Computed values

1. Zr-Ta-Fe compound ZrTa2Fe3 (space group P4/mmm), +2.4% biaxial strain parallel to (001): GGA-PBEsol D(E) averaged from about 0.2 eV below to about 0.2 eV above EF 0.799 states/eV per atom, spin polarization ratio near the Fermi energy 62.42 %, largest atomic spin magnetic moment 0.964 Bohr magnetons, magnetocrystalline anisotropy per atom (positive favours an easy axis over an easy plane) 0.048 meV per atom, magnetocrystalline anisotropy energy density (positive for an easy axis) 0.523 MJ/m³, μ_orb of the most magnetic element 0.028 Bohr magnetons
2. uranium tungsten nitride (UWN4) (space group P4/mmm), under biaxial strain of +1.5% in the (001) plane, other dimensions fixed: r²SCAN D(E) averaged from about 0.2 eV below to about 0.2 eV above EF 0.321 states/eV per atom, strain energy 11.38 meV per atom, ⟨σ∥⟩ (tension positive) 10.71 GPa
3. Sc-Co-Ga compound Sc5Co4Ga (space group P4/mmm), +2.4% [100] uniaxial strain: TASK D(E) averaged from about 0.2 eV below to about 0.2 eV above EF 0.350 states/eV per atom, spin polarization ratio near the Fermi energy 19.35 %, largest atomic spin magnetic moment 1.186 Bohr magnetons
4. Ca-Pd-Cu-Zn compound Ca4PdCuZn2 (space group P-6m2): HSE03 D(E) averaged from about 0.2 eV below to about 0.2 eV above EF 0.585 states/eV per atom